DFT results

strontium nickel copper silicide (Sr2Ni3CuSi2) (P3m1) | r²SCAN | average atomic basin volume of strontium from Bader analysis 20.1 Å³ | average atomic basin volume of nickel from Bader analysis 17.1 Å³ | average atomic basin volume of copper from Bader analysis 16.9 Å³ | average atomic basin volume of silicon from Bader analysis 20.1 Å³
C8H4IO3Re (P212121) | r2SCAN+rVV10 | energy above the hull (EAH) 297 meV/atom | cohesive energy of the solid 5.48 eV/atom | mass density 3.22 g/cm3 | SOC-corrected formation energy -0.233 eV/atom
La2MgIn intermetallic (Pmmm) | r²SCAN | 5d orbital population per La atom (occupied states) 2.4 | band center ε_5d − E_F of occupied La states -1.27 eV | 4f orbital population per La atom (occupied states) 0.1 | band center ε_4f − E_F of occupied La states -0.75 eV | 5s orbital population per In atom (occupied states) 1.2 | band center ε_5s − E_F of occupied In states -5.30 eV
potassium sodium vanadium chloride (K2NaVCl6) (Fm-3m) | r2SCAN+U+rVV10 | first-neighbor distance r(V–Cl) 2.38 Å | first-neighbor distance r(Na–Cl) 2.64 Å | first-neighbor distance r(K–Cl) 3.55 Å
CsVOCl4 (C2) | HSE | computed band gap 2.54 eV
CaNiP2O7 (P-1) | r2SCAN+U | G-modulus 48.4 GPa | Young's modulus (Y) 122 GPa | Poisson ratio (ν) 0.26 | mass density 3.64 g/cm3 | bulk modulus (K) 80.5 GPa | Ranganathan–Ostoja-Starzewski anisotropy index 1.3
rubidium gallium fluoride (Rb3GaF6) (P-1) | HSE | computed band gap 8.17 eV
tantalum ruthenium copper boride (Ta2Ru5CuB2) (P4/mbm) | r²SCAN | first-neighbor distance r(Ru–B) 2.16 Å | first-neighbor distance r(Ru–Cu) 2.55 Å | first-neighbor distance r(Ta–B) 2.55 Å